Calculated properties

Sr6IrZn (space group No. 12) / r²SCAN+rVV10 / plasma energy ħω_p 2.45 eV / √⟨v_F²⟩ 3.85 ×10⁵ m/s / product of resistivity and mean free path 33.5 ×10⁻¹⁶ Ω m² / min. plasma freq. 2.39 eV / maximum Drude plasma frequency 2.55 eV / ρλ product along the best axis 30.5 ×10⁻¹⁶ Ω m²
Ba2Mg2MnF10 (space group No. 12) / r²SCAN+U / effective mass of holes in the b direction 15 mₑ / hole effective mass along [100] 43 mₑ
CsAmCdPo3 (space group Cmcm) / r²SCAN+rVV10 / 4d orbital population per Cd atom (occupied states) 10 / Cd 4d-band center vs. E_F (occupied states) -8.68 eV / 6p orbital population per Po atom (occupied states) 4.6 / Po 6p-band center vs. E_F (occupied states) -1.75 eV
Ba6RhAu (space group No. 12) / r²SCAN+rVV10 / plasma energy ħω_p 1.99 eV / √⟨v_F²⟩ 3.32 ×10⁵ m/s / product of resistivity and mean free path 43.2 ×10⁻¹⁶ Ω m² / min. plasma freq. 1.53 eV / maximum Drude plasma frequency 2.29 eV / ρλ product along the best axis 33.7 ×10⁻¹⁶ Ω m²
Rb2RhBr2Cl4 (space group No. 139) / r²SCAN+rVV10 / reflectance at 450 nm 24 % / reflectance at 550 nm 16 % / reflectance at 633 nm 13 % / reflectance at 650 nm 13 %
SrMg5Si3 (space group No. 63) / r2SCAN / main component V_zz of the EFG tensor at Sr 4.27 ×10²¹ V/m² / EFG asymmetry parameter η at the Sr site 0.31 / Sr quadrupolar coupling constant C_Q (absolute value) 31.5 MHz / highest Sr NQR frequency 5.21 MHz
Sr2PdZn3 (space group Fmmm) / r2SCAN / Bader volume averaged over Sr sites 20.3 Å³ / Bader volume averaged over Pd sites 30.7 Å³ / Bader volume averaged over Zn sites 25.2 Å³
Pd3InSn2 (space group No. 11) / r2SCAN / Bader volume averaged over Pd sites 19.4 Å³ / Bader volume averaged over In sites 20.1 Å³ / Bader volume averaged over Sn sites 19.8 Å³
Hf2CuB2 (space group No. 65) / r2SCAN / 5d orbital population per Hf atom (occupied states) 3.1 / Hf 5d-band center vs. E_F (occupied states) -2.62 eV / 3d orbital population per Cu atom (occupied states) 9.6 / Cu 3d-band center vs. E_F (occupied states) -3.28 eV / 2p orbital population per B atom (occupied states) 2.6 / B 2p-band center vs. E_F (occupied states) -3.93 eV
Ca2Ni12Si7 (space group No. 174) / r2SCAN / second-order elastic constant C11 213 GPa / second-order elastic constant C12 133 GPa / second-order elastic constant C13 143 GPa / second-order elastic constant C33 196 GPa / second-order elastic constant C44 73.1 GPa
SnTe5 (space group No. 12) / r²SCAN+rVV10 / CIELAB lightness L* 79 / CIELAB a* (+ red, − green) 2 / b* -7 / colour coordinate C* (CIELAB) 8
Cs2K3NaBr6 (space group No. 12) / r²SCAN+rVV10 / effective mass of holes in the b direction 7.0 mₑ / hole mass m_h at 15 degrees from [101] 8.4 mₑ / hole mass m_h at 14 degrees from [10−1] 11 mₑ
WRhIr4 (space group No. 65) / r2SCAN / main component V_zz of the EFG tensor at W 8.04 ×10²¹ V/m² / EFG asymmetry parameter η at the W site 0.57 / main component V_zz of the EFG tensor at Rh -1.28 ×10²¹ V/m² / EFG asymmetry parameter η at the Rh site 0.78
rutile-type ZrO2 (space group P42/mnm) / r2SCAN / electron density-of-states effective mass 3.0 mₑ / effective density of states for electrons at room temperature 1.3e+20 per cm³ / splitting between the lowest and second-lowest conduction bands 0.00 eV / hole mass 1.9 mₑ / density of states effective mass of holes 2.0 mₑ / effective DOS N_v (T = 300 K) 6.8e+19 per cm³
ZrCoZn11 (space group No. 12) / r²SCAN + SOC / magnetocrystalline anisotropy constant 0.12 MJ/m³ / magnetocrystalline anisotropy (MCA) 0.14 meV per magnetic atom / magnetization due to electron spin 0.08 T
Sc4CBi2 (space group No. 139) / r2SCAN / abs(m_spin) on Sc (SOC) 0.13 μB / net spin magnetisation including spin-orbit coupling 1.03 μB per formula unit